Computed values

Sn2Nb2Te3S3Se2 (space group Cm); rev-vdW-DF2; ΔH_f: -0.5 eV per atom
MoTa4, film with its surfaces parallel to the (001) planes, film thickness ~8 Å, {100}-oriented with respect to the parent cubic axes, Nb in place of the outermost Ta; LDA; work function Φ: 4.0 eV
ZnCd5Te6 (space group R3), S_Te defect (site 4 of 4), sublattice concentration 1/12; HSE06; calculated widest DOS gap near the Fermi level E_F: 1.578 eV; calculated gap between the highest occupied and lowest unoccupied levels: 1.578 eV
SnCuSbSe3 (space group P2_1/m), V_Sb^{×} defect, 24-atom host supercell, chemical potentials taken from the elemental phases; LDA; E_form: 0.9 eV
Ga2Ni5Pt2 (space group C2/m), (001) face, 11.0 Å thick; r2SCAN; work function Φ: 5.1 eV
VRh (space group Cmmm), (100) surface, 11.5 Å film; BEEF-vdW; calculated energy band gap: 0.0 eV
TiWSi2C4 (space group P3m1); HSE06; near-Fermi-level density of states (DOS, window half-width ≈ 0.2 eV): 0.241 states/eV per atom
NiCo3Ir (space group R3m), (11-20) face, 6.4 Å thick; PBEsol; surface energy: 2.7 J/m2